Simulation summary

Formula & System & Functional & Remark & Result \\
\hline
a-Ga$_2$O$_3$ & O atom (bonded to 3 Ga; 2.56 Å from the defect) at interstitial H (charge -1; as H on metal; nearest metals Ga at 1.5 Å, Ga at 2.3 Å, Ga at 3.0 Å, Ga at 3.4 Å and Ga at 3.5 Å) & LAK on r²SCAN geometries & such values missed their lab check; a learned potential made the glass; usually not the lowest form at this charge; includes a lasting rearrangement of the glass & ¹⁷O quadrupole coupling constant (C_Q) 6.39 MHz \\
a-InGaZnO (In:Ga:Zn = 2:2:1) & O atom (bonded to 2 In and 1 Ga; 3.27 Å from the defect) at interstitial H (charge +1; as a hydroxyl; nearest metals Zn at 2.5 Å, Zn at 2.6 Å, Ga at 2.7 Å, In at 2.7 Å and In at 2.9 Å) & r2SCAN meta-GGA & such values missed their lab check; a learned potential made the glass & ¹⁷O quadrupole coupling constant (C_Q) 4.04 MHz; electric-field-gradient (EFG) asymmetry η 0.68 \\
a-InGaZnO (In:Ga:Zn = 1:1:2) & O atom (bonded to 2 Ga and 1 Zn at 1.81 to 2.03 Å), pristine, quenched model 1 & r²SCAN with semicore states & such values missed their lab check; a learned potential made the glass & ¹⁷O quadrupole coupling constant (C_Q) 5.46 MHz \\
low-density a-InGaZnO$_4$ (ρ = 5.53 g/cm³) & O atom (bonded to 1 Ga and 2 Zn; 3.91 Å from the defect) at interstitial H (charge +1; as a hydroxyl; nearest metals In at 2.5 Å, Zn at 2.6 Å, Zn at 2.8 Å, Ga at 2.9 Å and Zn at 3.2 Å) & LAK on r²SCAN geometries & such values missed their lab check; a learned potential made the glass & ¹⁷O quadrupole coupling constant (C_Q) 4.33 MHz \\
a-InGaZnO (In:Ga:Zn = 1:2:1) & O atom (bonded to 1 In and 2 Ga; 1.43 Å from the defect) at an O vacancy holding two H (charge +2; as one H on metal and a hydroxyl; the missing O was bonded to 1 Ga and 3 Zn; nearest metals Zn at 1.8 Å, Zn at 1.9 Å, Zn at 2.1 Å, Ga at 2.4 Å and In at 3.4 Å) & r2SCAN meta-GGA & such values missed their lab check; a learned potential made the glass & ¹⁷O quadrupole coupling constant (C_Q) 4.48 MHz; electric-field-gradient (EFG) asymmetry η 0.38 \\
amorphous In-Zn oxide (In:Zn = 1:5) & O atom (bonded to 4 Zn; 2.35 Å from the defect) at an O vacancy (charge +2; the missing O was bonded to 4 Zn; nearest metals Zn at 2.0 Å, Zn at 2.4 Å, Zn at 2.4 Å, Zn at 2.5 Å and Zn at 3.2 Å) & HSE06 on r²SCAN geometries & such values missed their lab check; a learned potential made the glass; includes a lasting rearrangement of the glass; the sign means little, as η is near 1 & ¹⁷O quadrupole coupling constant (C_Q) -2.87 MHz \\
amorphous In-Ga-Zn oxide (In:Ga:Zn = 4:2:3) & O atom (bonded to 2 In, 1 Ga and 1 Zn; 3.21 Å from the defect) at an O vacancy (charge +2; the missing O was bonded to 2 In, 1 Ga and 1 Zn; nearest metals In at 2.0 Å, Zn at 2.3 Å, Ga at 2.3 Å, In at 2.7 Å and In at 3.4 Å) & r2SCAN meta-GGA & such values missed their lab check; a learned potential made the glass; the structure isn't a minimum in HSE06 & ¹⁷O quadrupole coupling constant (C_Q) 3.23 MHz; electric-field-gradient (EFG) asymmetry η 0.52 \\
amorphous gallium zinc oxide with an atomic Ga:Zn ratio of 1:5 & O atom (bonded to 1 Ga and 3 Zn; to 4 Zn without the defect; 2.51 Å from the defect) at an O vacancy holding one H (charge -1; as H on metal; the missing O was bonded to 4 Zn; nearest metals Zn at 1.8 Å, Zn at 1.8 Å, Zn at 2.2 Å, Zn at 2.7 Å and Zn at 3.3 Å) & HSE06 on r²SCAN geometries & such values missed their lab check; a learned potential made the glass; metals trap two of the electrons, and in HSE06 such forms are almost never as stable as charge +1 & ¹⁷O quadrupole coupling constant (C_Q) -2.48 MHz \\
amorphous gallium zinc oxide with an atomic Ga:Zn ratio of 2:1 & O atom (bonded to 3 Ga and 1 Zn; to 3 Ga without the defect; 2.61 Å from the defect) at an O vacancy holding one H (charge +1; as H on metal; the missing O was bonded to 2 Ga and 1 Zn; nearest metals Ga at 1.8 Å, Zn at 2.0 Å, Ga at 2.5 Å, Zn at 3.1 Å and Ga at 3.3 Å) & r2SCAN meta-GGA & such values missed their lab check; a learned potential made the glass & ¹⁷O quadrupole coupling constant (C_Q) 3.21 MHz; electric-field-gradient (EFG) asymmetry η 0.56 \\
a-InGaZnO (In:Ga:Zn = 1:3:2) & O atom (bonded to 2 In, 1 Ga and 1 Zn at 1.87 to 2.24 Å), pristine, quenched model 2 & LAK on r²SCAN geometries & such values missed their lab check; a learned potential made the glass & ¹⁷O quadrupole coupling constant (C_Q) -2.46 MHz \\
a-InGaZnO (In:Ga:Zn = 2:1:2) & O atom (bonded to 2 Ga and 2 Zn at 1.83 to 2.24 Å), pristine, quenched model 3 & HSE06 on r²SCAN geometries & such values missed their lab check; a learned potential made the glass & ¹⁷O quadrupole coupling constant (C_Q) 4.80 MHz \\
amorphous In-Ga-Zn oxide (In:Ga:Zn = 4:1:1) & O atom (bonded to 4 In at 2.05 to 2.25 Å), defect-free, quenched sample 4 & r²SCAN with semicore states & such values missed their lab check; a learned potential made the glass & ¹⁷O quadrupole coupling constant (C_Q) -2.05 MHz \\
amorphous gallium zinc oxide with an atomic Ga:Zn ratio of 1:1 & O atom (bonded to 1 Ga and 2 Zn; 3.39 Å from the defect) at an O vacancy (charge +2; the missing O was bonded to 2 Ga and 1 Zn; nearest metals Zn at 2.7 Å, Ga at 2.7 Å, Ga at 3.1 Å, Zn at 3.7 Å and Ga at 3.8 Å) & LAK on r²SCAN geometries & such values missed their lab check; a learned potential made the glass & ¹⁷O quadrupole coupling constant (C_Q) 3.93 MHz \\
amorphous indium zinc oxide with an atomic In:Zn ratio of 1:2 & O atom (bonded to 3 In and 1 Zn at 2.04 to 2.25 Å), pristine, quenched model 1 & r²SCAN with semicore states & such values missed their lab check; a learned potential made the glass & ¹⁷O quadrupole coupling constant (C_Q) -2.60 MHz \\
amorphous indium zinc oxide with an atomic In:Zn ratio of 1:3 & O atom (bonded to 1 In and 3 Zn; 2.74 Å from the defect) at an O vacancy (charge 0; the missing O was bonded to 1 In and 3 Zn; nearest metals Zn at 1.6 Å, Zn at 1.8 Å, In at 1.9 Å, Zn at 3.1 Å and Zn at 3.2 Å) & r2SCAN meta-GGA & such values missed their lab check; a learned potential made the glass; it may ionize in a larger cell & ¹⁷O quadrupole coupling constant (C_Q) -2.03 MHz; electric-field-gradient (EFG) asymmetry η 0.88 \\
amorphous indium gallium oxide with an atomic In:Ga ratio of 1:2 & O atom (bonded to 2 In and 1 Ga at 1.87 to 2.09 Å), pristine, quenched model 2 & LAK on r²SCAN geometries & such values missed their lab check; a learned potential made the glass & ¹⁷O quadrupole coupling constant (C_Q) 4.65 MHz \\